First-principles data

With r²SCAN+rVV10, we obtain for InSnGaF6 [P3] a calculated E_gap of 3.07 eV. Calculations on the sodium scandium titanium oxide Na2ScTiO4 [P2/m, No. 10] (ε_biax = +2.4% in the (001) plane, all other strains zero) with r2SCAN yield a magnetic moment per atom of 0.12 Bohr magnetons per atom. Calculations on Ga2InN2Sb [P3m1, No. 156] with HSE06 (remark: doubtful: it includes the strain energy of another functional's geometry) yield a ΔEf of 0.07 eV atom⁻¹. Calculations on the Sr-Pd-Sn compound SrPdSn3 [I4mm, No. 107] with HSE06 yield a ΔEf of -0.63 eV atom⁻¹.